DFT results

LAK on r2SCAN geometries gives an In atom (bonded to 6 O; to 5 O without the defect; 2.65 Å from the defect) at interstitial H (charge +1; as a hydroxyl; nearest metals In at 2.6 Å, In at 2.7 Å, Ga at 3.0 Å, Ga at 3.0 Å and Zn at 3.4 Å) in InGaZnO4 (amorphous) (remark: such values missed their lab check, which had only other elements; a learned potential made the glass) a ¹¹⁵In C_Q of 335 MHz.
LAK on r2SCAN geometries gives an In atom (bonded to 5 O; 3.18 Å from the defect) at interstitial H (charge +1; as a hydroxyl; nearest metals In at 2.5 Å, In at 2.6 Å, In at 2.8 Å, In at 2.9 Å and In at 2.9 Å) in amorphous phase of In-Ga-Zn-O with 10:1:1 cation stoichiometry (remark: such values missed their lab check, which had only other elements; a learned potential made the glass; the structure isn't a minimum in HSE06; includes a lasting rearrangement of the glass) a ¹¹⁵In C_Q of 120 MHz.